| crystal | space group | case | theory | remark | result |
|---|---|---|---|---|---|
| Al₂TaC₃ | P3̄m1, no. 164 | - | PET-OMat-S (machine-learned potential) | - | elastic constant C44 77.47 GPa; polycrystalline Poisson's ratio ν (Hill average) 0.278; longitudinal sound velocity vl (polycrystalline) 7.066 km/s; transverse sound velocity vt of the polycrystalline aggregate 3.918 km/s; elastic Debye temperature θD 595.7 K |
| BeCdGe₂As₄ | I4̄, no. 82 | -1% uniaxial strain parallel to [001] | GGA-PBEsol | without LO-TO splitting | ω_max(Γ) 481 cm-1 |